According to r2SCAN meta-GGA, a Sn atom occupying a Sc lattice site in NiAs-type ScTe (1 in 24) has a lattice parameter along the a axis of 4.176 angstrom, a cell length c of 6.899 angstrom, an avg. dopant–NN distance (6 neighbors) of 3.087 angstrom and a volume change per atom of 1.334 %.
At the DFT-LDA level, Sn substituting for Al (site 2 of 2) in Ga4Al4PAs7 in R3 (1 in 8) (remark: doubtful: it includes the strain energy of another functional's geometry) shows a ΔE_sub of 1.10 eV.